DFT results

## Cu$_{3}$O$_{2}$AsF$_{6}$ (C2/m), (001) surface plane, top layer F, then 2 F
r2SCAN+rVV10 results
vacuum work function: 7.56 eV

## tetragonal strontium tungsten oxide, oxygen self-interstitial
r2SCAN with HSE06 band edges results
trap level E$_{t}$ − E$_{v}$ (-/2-): 3.36 eV
trap depth E$_{c}$ − E$_{t}$ (-/2-): 2.69 eV

## HgMg$_{2}$Se$_{3}$ (Cc), (33-1) surface plane, top layer HgMg2Se3, then HgMg2Se3
r2SCAN+rVV10 results
avg. surface energy γ$_{s}$: 0.51 J m⁻²
half the trace of the mean surface stress tensor (tensile positive): 0.2 N/m

## BaLa2ZnO5 (I4/mcm), O vacancy, site 4c at 0 0 0, in the growth that favours it most
r2SCAN with HSE06 band edges results
remark: further charges may be stable
formation energy (charge +2, Fermi level at VBM): -4.13 eV
formation energy (charge +1, Fermi level at VBM): -1.05 eV
formation energy (charge 0, Fermi level at VBM): 1.78 eV